DD-r2SCAN run on Si, Zn-Cu pair (Zn_Si–Cuᵢ), spin-polarized, total moment 2 μB at charge state +1 and 1 μB at charge state 0 (remark: the spin is unsure; such values missed their lab check) finished: ħω_eff, charge state q = +1, along the +1/0 configuration coordinate = 19 meV, lattice relaxation energy in charge state 0, starting from the relaxed structure of charge state +1 = 0.09 eV, Huang–Rhys factor S for relaxation in charge state 0 from the geometry of charge state +1 = 4.3, ħω_eff, charge state q = 0, along the +1/0 configuration coordinate = 21 meV
DFT-r2SCAN run on alpha-quartz SiO₂ (P3₂21, trigonal), Al-C pair (Al_Si–C_Si), spin-polarized, total moment 1 μB at charge state 0 and 0 μB at charge state -1 (remark: one vibration describes it poorly; such values missed their lab check) finished: ħω_eff, charge state q = 0, along the 0/-1 configuration coordinate = 29 meV, Huang–Rhys factor S for relaxation in charge state -1 from the geometry of charge state 0 = 34, ħω_eff, charge state q = -1, along the 0/-1 configuration coordinate = 64 meV, emission bandwidth at 0 K for electron capture by a center of charge 0 = 0.53 eV
DFT-r2SCAN run on monoclinic ZrO₂, O self-interstitial (Oᵢ), spin-polarized, total moment 0 μB at charge state +2 and 1 μB at charge state +1 (remark: one charge is never the lowest (negative U); such values missed their lab check) finished: ħω_eff, charge state q = +2, along the +2/+1 configuration coordinate = 48 meV, lattice relaxation energy in charge state +1, starting from the relaxed structure of charge state +2 = 3.33 eV, Huang–Rhys factor S for relaxation in charge state +1 from the geometry of charge state +2 = 100, ħω_eff, charge state q = +1, along the +2/+1 configuration coordinate = 30 meV
DD-r2SCAN run on HfZrO4 (Pc), La on Hf's site, net spin 3 μB at charge +2 and 2 μB at charge +1 (remark: the same atoms are lower as another defect; the spin is unsure; such values missed their lab check) finished: ħω_eff, charge state q = +2, along the +2/+1 configuration coordinate = 28 meV, lattice relaxation energy in charge state +1, starting from the relaxed structure of charge state +2 = 1.31 eV, Huang–Rhys factor S for relaxation in charge state +1 from the geometry of charge state +2 = 38, ħω_eff, charge state q = +1, along the +2/+1 configuration coordinate = 30 meV, emission bandwidth at 0 K for electron capture by a center of charge +2 = 0.54 eV
DD-r2SCAN run on monoclinic HfO₂, In-Nb pair (In_Hf–Nb_Hf), spin-polarized, total moment 1 μB at charge state +1 and 0 μB at charge state 0 (remark: such values missed their lab check) finished: ħω_eff, charge state q = +1, along the +1/0 configuration coordinate = 27 meV, lattice relaxation energy in charge state 0, starting from the relaxed structure of charge state +1 = 1.35 eV, Huang–Rhys factor S for relaxation in charge state 0 from the geometry of charge state +1 = 40, ħω_eff, charge state q = 0, along the +1/0 configuration coordinate = 29 meV, emission bandwidth at 0 K for electron capture by a center of charge +1 = 0.54 eV
DFT-HSE06 run on GaAs, Se-vacancy pair (Se_As–V_As), spin-polarized, total moment 1 μB at charge state +1 and 0 μB at charge state 0 (remark: one charge is never the lowest (negative U); one vibration describes it poorly; such values missed their lab check) finished: ħω_eff, charge state q = +1, along the +1/0 configuration coordinate = 8 meV, Huang–Rhys factor S for relaxation in charge state 0 from the geometry of charge state +1 = 34, ħω_eff, charge state q = 0, along the +1/0 configuration coordinate = 11 meV, emission bandwidth at 0 K for electron capture by a center of charge +1 = 0.06 eV
DFT-r2SCAN run on sapphire (Al₂O₃), Zn-for-Al substitution (Zn_Al), spin-polarized, total moment 1 μB at charge state 0 and 0 μB at charge state -1 (remark: such values missed their lab check) finished: ħω_eff, charge state q = 0, along the 0/-1 configuration coordinate = 45 meV, lattice relaxation energy in charge state -1, starting from the relaxed structure of charge state 0 = 0.79 eV, Huang–Rhys factor S for relaxation in charge state -1 from the geometry of charge state 0 = 11, ħω_eff, charge state q = -1, along the 0/-1 configuration coordinate = 51 meV, emission bandwidth at 0 K for electron capture by a center of charge 0 = 0.60 eV
DFT-r2SCAN run on cubic Y₂O₃ (Ia3̄, cubic), O self-interstitial (Oᵢ), spin-polarized, total moment 0 μB at charge state +2 and 1 μB at charge state +1 (remark: one vibration describes it poorly; one charge would lose its carrier to a band; such values missed their lab check) finished: ħω_eff, charge state q = +2, along the +2/+1 configuration coordinate = 49 meV, Huang–Rhys factor S for relaxation in charge state +1 from the geometry of charge state +2 = 85, ħω_eff, charge state q = +1, along the +2/+1 configuration coordinate = 43 meV
DFT-r2SCAN run on GaN, Be-vacancy pair (Be_Ga–V_N), spin-polarized, total moment 1 μB at charge state +1 and 0 μB at charge state 0 (remark: one charge is never the lowest (negative U); such values missed their lab check) finished: ħω_eff, charge state q = +1, along the +1/0 configuration coordinate = 21 meV, lattice relaxation energy in charge state 0, starting from the relaxed structure of charge state +1 = 0.91 eV, Huang–Rhys factor S for relaxation in charge state 0 from the geometry of charge state +1 = 33, ħω_eff, charge state q = 0, along the +1/0 configuration coordinate = 24 meV, emission bandwidth at 0 K for electron capture by a center of charge +1 = 0.41 eV
DFT-r2SCAN run on zinc-blende ZnS, P-for-S substitution (P_S), spin-polarized, total moment 1 μB at charge state 0 and 0 μB at charge state -1 (remark: such values missed their lab check) finished: ħω_eff, charge state q = 0, along the 0/-1 configuration coordinate = 16 meV, lattice relaxation energy in charge state -1, starting from the relaxed structure of charge state 0 = 0.31 eV, Huang–Rhys factor S for relaxation in charge state -1 from the geometry of charge state 0 = 13, ħω_eff, charge state q = -1, along the 0/-1 configuration coordinate = 20 meV, emission bandwidth at 0 K for electron capture by a center of charge 0 = 0.22 eV